First-principles data

the reaction Ru(cymene)(tmm)* → Ru(cyclo[C(CH(CH3)2)CHCHC(CH2)CHCH])(tmm)* + H* on Ru(0001) precovered with 3.8 NH per nm² (1.59 nm² cell, cymene: p-cymene, tmm: trimethylenemethane) was studied in harmonic transition-state theory on RPBE//rev-vdW-DF2 (remark: any barrier to entering the layer is left out; may be too fast, as any rise to the separated fragments isn't counted), where its common logarithm of the reaction probability per surface collision from the gas phase at 300 °C, layer blocking not included equals -24.0. Within harmonic transition-state theory on r2SCAN+rVV10//rev-vdW-DF2, decomposition of adsorbed RhCl(PF3)2 to adsorbed RhCl(PF3) and adsorbed PF3 on Rh(111) with 23.5 preadsorbed B atoms per nm² (1.57 nm² cell) (remark: the same calculation in rev-vdW-DF2 missed its lab check on clean surfaces' barriers; the layer has a lower arrangement that the search missed; the barrier may be far too high, as the path may not begin at the reactant's lowest pose; the surface itself rearranges; the search may have missed a lower arrangement of the layer; the slab's lower magnetic state isn't used; may be too fast, as any rise to the separated fragments isn't counted) is found to have a log10 of the reaction probability per incident gas molecule at 300 °C of 0.0. Within harmonic transition-state theory on r2SCAN+rVV10//rev-vdW-DF2, CoH(PF3)4* dissociation to Co(PF3)4* and H* on the Co/Si-terminated CoSi(100) surface at a preadsorbed N(CH3)2 coverage of 2.6 nm⁻² (1.56 nm² cell) (remark: the same calculation in rev-vdW-DF2 missed its lab check on clean surfaces' barriers; the slab's lower magnetic state isn't used; may be too fast, as any rise to the separated fragments isn't counted) is found to have a common logarithm of the reaction probability per surface collision from the gas phase at 300 °C, layer blocking not included of -2.6. Within harmonic transition-state theory on RPBE//rev-vdW-DF2, the reaction Cu(iPr-amd)* → Cu(CH3CH(CH2)NC(CH3)NCH(CH3)CH3)* + H* on Al-terminated θ-CuAl2(001) precovered with 21.9 Cu per nm² (1.83 nm² cell, iPr-amd: N,N'-diisopropylacetamidinate) (remark: the surface itself rearranges; counts from the reactant's rearranged layer; the top may be too high, as its layer is in a higher form than the reactant's; the layer is metastable; may be too fast, as any rise to the separated fragments isn't counted) is found to have a log10 of the reaction probability per incident gas molecule at 300 °C of -0.1.